Calculated properties

Within vdW-DF3-opt2, a neutral Zr-site vacancy (12-fold site) in N1 Zr4 [Pm-3m] (40 atoms/cell) is found to have an electronic density of states near the Fermi level (within about 0.4 eV) of 0.854 states/eV per atom.

A neutral Ti vacancy (site 1 of 2) in CaTi4O8 [R-3m] (26-atom cell) was studied in HSE06, where its electronic density of states near the Fermi level (within about 0.4 eV) equals 0.337 states/eV per atom.

A Si-for-Al substitution (next to 8 Al and 4 Ti) in Al6 Mo1 Ti1 [P4/mmm] (substituted fraction x = 1/24) was studied in r²SCAN, where its electronic density of states near the Fermi level (within about 0.4 eV) equals 0.316 states/eV per atom.

Within HSE12s, Mo1 Nb2 Ru1 [P4/mmm] is found to have an electronic density of states near the Fermi level (within about 0.4 eV) of 0.317 states/eV per atom.

Within MGGAC, Cr1 Ir5 [Cmmm] is found to have an electronic density of states near the Fermi level (within about 0.4 eV) of 0.761 states/eV per atom, a spin polarization near the Fermi level of 23.40 % and a largest on-site spin moment of 2.426 μ_B.

Ag5 Mg2 Pd5 [C2/m] was studied in PBEsol, where its electronic density of states near the Fermi level (within about 0.4 eV) equals 0.346 states/eV per atom.

Within r2SCAN+rVV10, a Si-for-Al substitution (site 8 of 15) in Al13 Co4 [Pnnm] (substituted fraction x = 1/78) is found to have an electronic density of states near the Fermi level (within about 0.4 eV) of 0.298 states/eV per atom.

Within HSE06, a neutral Te-site vacancy (site 2 of 2) in Br1 Cl1 Co2 Te2 [Pmm2] (24 atoms/cell) (remark: doubtful) is found to have an electronic density of states near the Fermi level (within about 0.4 eV) of 0.193 states/eV per atom.

P substituting for Ru in RuO2 [P42/mnm] (25% P) was studied in optB88-vdW, where its electronic density of states near the Fermi level (within about 0.4 eV) equals 0.373 states/eV per atom.

Within PBEsol, Y2Ni2Sn [P2/m] is found to have an electronic density of states near the Fermi level (within about 0.4 eV) of 0.682 states/eV per atom.

Within mBEEF, Hf substituting for Ca (site 2 of 3) in SrCa5Mg4 [P4/mmm] (1 in 20) is found to have an electronic density of states near the Fermi level (within about 0.4 eV) of 0.852 states/eV per atom.

SrCa3Rh [R-3m] was studied in HSE06, where its electronic density of states near the Fermi level (within about 0.4 eV) equals 0.631 states/eV per atom.

Within HSE06, an In-for-Sn substitution (next to 2 Ge and 2 Si) in Ge4 Si1 Sn1 [P1] (substituted fraction x = 1/4) is found to have an electronic density of states near the Fermi level (within about 0.4 eV) of 0.139 states/eV per atom.

Within rev-vdW-DF2, Mg4 Pt1 Sn1 [R-3m] is found to have an electronic density of states near the Fermi level (within about 0.4 eV) of 0.387 states/eV per atom.

Within HISS, a Cu-for-Ni substitution in Au6 Mg1 Ni1 [P4/mmm] (substituted fraction x = 1/4) is found to have an electronic density of states near the Fermi level (within about 0.4 eV) of 0.261 states/eV per atom.

Within r2SCAN-L, a Pd-for-Pt substitution (site 3 of 3) in Co3 Pt5 [P4/mmm] (x_Pd = 20%) is found to have an electronic density of states near the Fermi level (within about 0.4 eV) of 0.978 states/eV per atom, a spin polarization near the Fermi level of -55.78 %, a total magnetization of the cell of 7.648 μ_B and a largest on-site spin moment of 2.059 μ_B.

V2AgS4 [Imm2] was studied in LDA, where its electronic density of states near the Fermi level (within about 0.4 eV) equals 0.604 states/eV per atom.

A Fe-for-Pt substitution (next to 12 Pt) in Cu1 Pt7 [Fm-3m] (substituted fraction x = 1/28) was studied in PBEsol, where its electronic density of states near the Fermi level (within about 0.4 eV) equals 1.085 states/eV per atom, its spin polarization near the Fermi level equals 0.99 % and its largest on-site spin moment equals 3.057 μ_B.

Cd1 Ir7 V8 [Fmmm] (dopants on nearby sites) was studied in PBEsol, where its electronic density of states near the Fermi level (within about 0.4 eV) equals 0.916 states/eV per atom.

Ge2 Ni1 Pd2 Ru1 [P42/nmc] was studied in PBEsol, where its electronic density of states near the Fermi level (within about 0.4 eV) equals 0.780 states/eV per atom, its Hill shear modulus equals 41.99 GPa, its E_Hill equals 117.2 GPa, its elastic constant C11 equals 210.9 GPa, its elastic constant C12 equals 161.2 GPa and its elastic constant C13 equals 163.8 GPa.

Within SG4, a Hf-for-Ru substitution in B3 Ru2 [P63/mmc] (substituted fraction x = 1/16) is found to have an electronic density of states near the Fermi level (within about 0.4 eV) of 0.242 states/eV per atom.

A neutral Cm-for-Pt substitution in CmPt2 [Fd-3m] (24 atoms/cell) was studied in r²SCAN, where its electronic density of states near the Fermi level (within about 0.4 eV) equals 0.521 states/eV per atom, its spin polarization near the Fermi level equals 7.76 %, its total magnetization of the cell equals 64.53 μ_B and its largest on-site spin moment equals 6.640 μ_B.

Cl substituting for Te in Sc2AsTe [R-3m] (1 in 7) was studied in HSE06, where its electronic density of states near the Fermi level (within about 0.4 eV) equals 0.375 states/eV per atom.

Neutral antisite Nb on the Ta sublattice in Nb1 S8 Ta2 W1 [P-6m2] (36 atoms/cell) was studied in LDA, where its electronic density of states near the Fermi level (within about 0.4 eV) equals 0.512 states/eV per atom.